DFT results

r2SCAN predicts that heavily doped SiGe (F-43m) with 3.7% substitution of Ge by B ([B] = 8.7×10²⁰ cm⁻³) (ordered alloy supercell, periodic charge-neutral doping, pristine r2SCAN lattice constants, SOC not included) (remark: not checked against measurements) has a Fermi level below the valence band edge (undoped host with as many holes in rigid bands) of 0.328 eV and a density of states at the Fermi level (undoped host with as many holes in rigid bands) of 4.3e+21 per eV per cm³.